| Formula | Case | Functional | ¹⁴N Fermi contact hyperfine constant [MHz] | ¹⁴N dipolar HFCC A_dip (A∥ = A_iso + 2A_dip) [MHz] | CQ(¹⁴N) [MHz] | Quadrupole asymmetry parameter | net unpaired spin inside the atomic Voronoi polyhedron [electrons] | Spin-up minus spin-down s occupation in the atom's PAW sphere [electrons] |
|---|---|---|---|---|---|---|---|---|
| wurtzite AlN | Li_Al-Ti_Al complex, charge -2, spin 1/2, about Cs symmetry, nucleus: N with 3 Al at 1.85 to 1.89 Å and 1 Ti at 2.03 Å, 2.03 Å from the atom with the most spin, mean of 2 alike | hybrid DFT (HSE06) | -2.14 | 1.03 | -0.59 | 0.77 | 0.022 | -0.001 |